Li10ZnSn4Te5Se9 (space group R3)
functional: HSEsol
theoretical band gap: 1.02 eV

MgVO2 (space group P2/c)
functional: DFT-r2SCAN
modulus of elasticity in shear: 118 GPa
Young modulus: 290 GPa

Fe7Co8Sn (space group Pm-3m)
functional: DFT-r2SCAN
density: 8.53 g/cm^3
energy above the convex hull of competing phases: 34 meV per atom
crystal binding energy relative to isolated atoms: 4.77 eV atom⁻¹
DOS at the Fermi level: 0.30 per eV per atom

AlHf3N5 (space group Pm)
functional: DFT-r2SCAN
volume per atom: 12.6 Å³ per atom

NaCuMnSe2 (space group P3m1), transition: Néel
functional: HSE06 fit to orders
paramagnetic Curie temperature θp by energy-mapping analysis with HSE06: -420 K

FeBeSi (space group I4mm)
functional: DFT-r2SCAN
magnetization M: 0.00 μB per atom

Al2Zr3P8O24F10 (10-1) surface (space group P-1)
functional: r2SCAN+rVV10
γ_surf: 0.18 J m⁻²

Hf3WN6 (space group P1), spin polarisation off
functional: DFT-r2SCAN
formation energy per atom: -1.47 eV atom⁻¹

CsSrSb (space group P4/nmm)
functional: an optimally tuned hybrid with spin-orbit coupling
theoretical band gap: 2.44 eV

MnSi (111) surface (space group P4/mmm)
functional: DFT-r2SCAN
workfunction: 3.94 eV

Mo3SiC2 (space group P6_3/mmc)
functional: DFT-r2SCAN
magnetization M: 0.00 μB per atom

CoFe3Sc3SnO12 (space group P6_3mc)
functional: r2SCAN+U
remark: the magnetic order is undecided
maximum on-site magnetic moment: 3.83 Bohr magnetons
magnetic polarization J: 0.00 T